Calculated properties

crystal  space group  theory  distance to the next valence band [eV]
Sr2CN2Br2  C2/m  r²SCAN  0.06
Sr4N2S  Cmcm  r²SCAN  0.00
NbSm3O4S3  Pna2_1  r²SCAN  0.00
ErSm2Tl3Se6  C2/m  r2SCAN+rVV10  1.02
TlCs2SbBr6  P2_1/c  r2SCAN+rVV10  0.65
TiAg2Cs2Se4  C222  r2SCAN+rVV10  0.23
Sr2PbSnO6  P21/c  r²SCAN  0.00
C10H5Cl2NO2  P-1  r2SCAN+rVV10  0.02
Rb2KTlBr4  P2/m  r2SCAN+rVV10  0.75
HgBF4  C2/m  r2SCAN+rVV10  1.52
(NO2)PF6  Cmmm  r2SCAN+rVV10  0.00
Sr2BaO3  P-3m1  r²SCAN  0.00
ScCaTlBr6  P-31c  r2SCAN+rVV10  0.43
TlICl  I4/mmm  r2SCAN+rVV10  0.19
Bi2O2S  Pnnm  r²SCAN  0.00
Rb2NaAlO3  C2/m  r²SCAN  0.09
Sr3Na2Br8  C2/m  r2SCAN+rVV10  0.03
AlAg2TlSe4  I-4  r2SCAN+rVV10  0.02
NbCs2SCl5  I4mm  r2SCAN+rVV10  0.00
Cd3Cs2F8  C2/m  r²SCAN  0.17
Hg2ZnS3  P3m1  r²SCAN  0.00
Cd2Cs3GeCl9  P-3m1  r2SCAN+rVV10  1.59
pyrochlore Pt2Nd2O7  -  r²SCAN  0.00
Rb3SiS3  C2/m  r2SCAN+rVV10  0.29
TiAgCsF6  P312  r²SCAN  0.00
MgSb2F8  C2/m  r2SCAN+rVV10  0.09
RbNaLaBr5  C2/c  r2SCAN+rVV10  0.04
Zn2AgRbCl6  C2/c  r2SCAN+rVV10  0.00
SnHgBa2  Fm-3m  r²SCAN  0.52
La2SiO4Se  Pbcm  r²SCAN  0.00
V2TaCsO8  P2_1/m  r²SCAN  0.00
Nb2K4OS10  Pca2_1  r2SCAN+rVV10  0.00